Computed values

LAK predicts that Pb₅HgSeTe₅ in P3m1 (remark: doubtful: it includes the strain energy of another functional's geometry) has a formation energy from the elements of -0.37 eV per atom.
MACE-MPA-0 (machine-learned potential) predicts that YLuZr₆Cu₄ in I4mm has a formation energy from the elements of -0.12 eV per atom.
WC gives Al₄N₃P in Cm (remark: doubtful: it includes the strain energy of another functional's geometry) a formation energy from the elements of -1.00 eV per atom.
DFT (PBEsol) predicts that Al7P2As3Bi2 in R3m has a formation energy from the elements of -0.25 eV per atom.
MACE-MPA-0 (machine-learned potential) predicts that NaLiGe₂Cl₆ in R3 has a formation energy from the elements of -1.33 eV per atom.
MACE-MPA-0 (machine-learned potential) gives CdSnZn₂Te₄ in C2/m a formation energy from the elements of -0.26 eV per atom.
r2SCAN meta-GGA predicts that YHfSb in P4/nmm has a formation energy from the elements of -0.86 eV per atom.
HSE06 hybrid DFT gives Cs₂MgSnS₄ in I4̄2m a formation energy from the elements of -1.11 eV per atom.
MACE-MPA-0 (machine-learned potential) gives HfSiGe₂O₈ in C2/m (ordered, space group C2/m, 33% unlike pairs) a formation energy from the elements of -2.43 eV per atom.
DFT (PBEsol) gives Hg₄LaZn in Pmma a formation energy from the elements of -0.32 eV per atom.
MACE-MPA-0 (machine-learned potential) predicts that Au₄Cu in I4/mmm has a formation energy from the elements of -0.02 eV per atom.
DFT-LDA gives Pt₂Ni₂CuRu₃ in I4mm (remark: doubtful: it includes the strain energy of another functional's geometry) a formation energy from the elements of 0.13 eV per atom.
HSE06 hybrid DFT predicts that LuZrNO₂ in Imma (remark: doubtful: it includes the strain energy of another functional's geometry) has a formation energy from the elements of -2.77 eV per atom.
mBEEF gives ZrPd₂O₆ in P3̄1m a formation energy from the elements of -1.63 eV per atom.
PET-OMat-S (machine-learned potential) predicts that TiZr₃SSe₇ in P3m1 (remark: doubtful: it includes the strain energy of another functional's geometry) has a formation energy from the elements of -1.30 eV per atom.
DFT (PBEsol) predicts that TiMo₃Ge₈ in Pm has a formation energy from the elements of -0.27 eV per atom.